DFT results

Crystal	Space group	Functional	Remark	Result
SnCs2GeBr6	P4/m	GGA-PBEsol	doubtful: the gap is so narrow that the bands may be inverted	electron effective mass 0.06 electron masses
V3TiO8	Pmm2	r²SCAN	doubtful: it includes the strain energy of another functional's geometry	formation energy -2.78 eV per atom